Simulation summary

Formula, Symmetry, System, Theory, Electronic density of states near the Fermi level (within about 0.4 eV) [states/eV per atom]
Y6Pt13Ga4, "Im-3m, no. 229", "zinc on the platinum site (next to 6 Y), 1 in 26", DFT (r2SCAN), 0.388